Crystal & Case & Theory & Remark & Intrinsic coercive field from the path's steepest slope (forward) [MV/cm] & Intrinsic coercive field from the path's steepest slope (backward) [MV/cm] \\
\hline
wurtzite AlN with 8.33% Zn and 8.33% Zr on the cation sublattice & ε = 0% (biaxial), (0001) film, Al$_{40}$Zn$_{4}$Zr$_{4}$N$_{48}$ SQS supercell, collective wurtzite-to-wurtzite inversion via the layered-hexagonal geometry & r2SCAN & the same calculation in r2SCAN+rVV10 missed its lab check; real films switch at far lower fields & 30.9 & 31.0 \\
polar orthorhombic (Pca21) HfO2 with Sc on 6.25% of the cation sites and H on 3.12% of the anion sites & stress-free, one quasi-random Hf30Sc2O62H2 cell, uniform polarization reversal through the tetragonal structure & PBEsol & the same calculation in r2SCAN+rVV10 missed its lab check; real films switch at far lower fields & 18.0 & 16.9 \\
yttrium-doped HfO$_{2}$ in the polar Pca2_1 phase, Y on 6.25% of cation sites with compensating V_O on 1.56% of O sites & biaxially strained (-3%) (001) film, single Hf$_{30}$Y$_{2}$O$_{63}$ SQS, coherent polarization reversal, O-crossing path through Pbcm (cation planes traversed) & r2SCAN & the same calculation in r2SCAN+rVV10 missed its lab check; real films switch at far lower fields & 19.5 & 19.1 \\
polar orthorhombic (Pca21) HfO2 with Gd on 6.25% of the cation sites and compensating vacancies on 1.56% of the O sites & (001) film at +3% biaxial strain, one quasi-random Hf30Gd2O63 cell, uniform polarization reversal with oxygen crossing the cation planes, through Pbcm & PBEsol & the same calculation in r2SCAN+rVV10 missed its lab check; real films switch at far lower fields & 16.9 & 16.4 \\
Pca2₁ ZrO$_{2}$ with Ge on 6.25% and Ti on 6.25% of the cation sites & stress-free, single Zr$_{28}$Ge$_{2}$Ti$_{2}$O$_{64}$ special quasirandom structure, collective polarization reversal through the nonpolar tetragonal intermediate & r2SCAN+rVV10 & this method missed its lab check; the polar phase is strongly distorted; real films switch at far lower fields & 10.8 & 6.8 \\
gadolinium-doped HfO$_{2}$ in the polar Pca2_1 phase, Gd on 12.5% of cation sites with compensating V_O on 3.12% of O sites & biaxially strained (0%) (111) film, single Hf$_{28}$Gd$_{4}$O$_{62}$ SQS, coherent polarization reversal, O-crossing path through Pbcm (cation planes traversed) & PBEsol & the same calculation in r2SCAN+rVV10 missed its lab check; real films switch at far lower fields & 23.4 & 28.9 \\
wurtzite AlN with 8.33% Zn and 8.33% Sn on the cation sublattice & σ = 0, Al$_{40}$Zn$_{4}$Sn$_{4}$N$_{48}$ SQS (one configuration), homogeneous P reversal, wurtzite → h-BN-like → inverted wurtzite & r2SCAN+rVV10 & this method missed its lab check; real films switch at far lower fields & 30.2 & 30.1 \\
wurtzite AlN with 8.33% Mg and 4.17% V on the cation sublattice & σ = 0, Al$_{42}$Mg$_{4}$V$_{2}$N$_{48}$ SQS (one configuration), homogeneous P reversal, wurtzite → h-BN-like → inverted wurtzite & r2SCAN+rVV10 & this method missed its lab check; real films switch at far lower fields & 25.5 & 25.8 \\
wurtzite AlN with 4.17% Ca and 4.17% Ge on the cation sublattice & σ = 0, Al$_{44}$Ca$_{2}$Ge$_{2}$N$_{48}$ SQS (one configuration), homogeneous P reversal, wurtzite → h-BN-like → inverted wurtzite & LDA & the same calculation in r2SCAN+rVV10 missed its lab check; real films switch at far lower fields & 28.7 & 29.1 \\
polar o-HfO$_{2}$ co-doped with cation-site Gd (12.5%) and anion-site F (6.25%) & cell relaxed to zero stress, single Hf$_{28}$Gd$_{4}$O$_{60}$F$_{4}$ SQS, all units switched together through Pbcm, oxygen penetrating the cation planes & r2SCAN & the same calculation in r2SCAN+rVV10 missed its lab check; real films switch at far lower fields & 17.4 & 16.9 \\
scandium-doped HfO$_{2}$ in the polar Pca2_1 phase, Sc on 6.25% of cation sites with compensating V_O on 1.56% of O sites & biaxially strained (-1%) (111) film, single Hf$_{30}$Sc$_{2}$O$_{63}$ SQS, coherent polarization reversal, O-crossing path through Pbcm (cation planes traversed) & PBEsol & the same calculation in r2SCAN+rVV10 missed its lab check; real films switch at far lower fields & 18.9 & 19.4 \\
wurtzite AlN doped with O (6.25% of anion sites), charge-compensated by cation vacancies (2.08% of cation sites) & (0001) film at -2% biaxial strain, Al47N45O3 cell, uniform polarization reversal through the layered hexagonal structure & LDA & the same calculation in r2SCAN+rVV10 missed its lab check; real films switch at far lower fields & 45.8 & 45.8 \\
neodymium-doped ZrO$_{2}$ in the polar Pca2_1 phase, Nd on 6.25% of cation sites with compensating V_O on 1.56% of O sites & (111) film with ε$_{xx}$ = ε$_{yy}$ = +2% in the film plane, one Zr$_{30}$Nd$_{2}$O$_{63}$ SQS supercell, all polar units switched together via the tetragonal phase & PBEsol & the same calculation in r2SCAN+rVV10 missed its lab check; probably an upper bound; the tetragonal structure is distorted; real films switch at far lower fields & 12.1 & 4.1 \\